[TASK] V_O near the a-ZrO2/a-SiO2 interface, site with 1 Si and 2 Zr neighbors in amorphous ZrO2, 0.6 Å away from interface 2 (remark: one site in one model; one charge is only metastable; the defect moves or rebonds away from this site; a nearby site is lower; a lower state of another sort isn't counted; a lower structure may be missing; the same calculation in HSE06 missed its lab check): transition level above valence band of amorphous ZrO2 (+2/+1) = 6.04 eV
[HISS] interstitial O near the a-ZrO2/a-Al2O3 interface, 1.5 Å from interface 1 in the amorphous Al2O3 layer, with 1 Al and 3 Zr nearest neighbors at charge +2 versus 3 Al and 1 Zr at charge -2 (remark: one site in one model; the defect moves or rebonds away from this site; its depth differs with its charge; the same calculation in HSE06 missed its lab check): transition level above valence band of amorphous ZrO2 (+2/0) = 1.54 eV